Computed values

crystal; symmetry; theory; result
Ta3SiBi2; P-1; r2SCAN+rVV10; ΔEf -0.26 eV per atom
VCo3Be2; P-3m1; r2SCAN+DMFT at 600 K with a fixed double counting, paramagnetic; "paramagnetic DMFT band gap 0.0 eV; m*/m_DFT from DMFT 1.33; linear specific-heat coefficient γ (DMFT, per f.u.) 3.6 mJ/(mol K²); maximum instantaneous local moment along a single axis (DMFT) 1.75 μ_B; largest long-lived local moment along one axis in paramagnetic DMFT 0.08 μ_B"
CoPO4; Pnma; r2SCAN+U; magnetic moment per atom 0.00 μ_B/atom
YHf3N3; R3m; DFT-r2SCAN; ΔEf -1.70 eV per atom
CoPtGa2Te6; P21/m; DFT-r2SCAN; magnetic moment per atom 0.00 μ_B/atom
K3LiGe4; Pnma; DFT-r2SCAN; "ρ_calc 2.89 g/cm³; decomposition energy ΔEd (compound minus competing phases) -3 meV/atom; E_coh 2.78 eV per atom"
Bi2O3; P62; DFT-r2SCAN; ion-clamped dielectric constant (r²SCAN) 4.35
LiMn2Pd3; C2/m; DFT-r2SCAN; ΔEf -0.50 eV per atom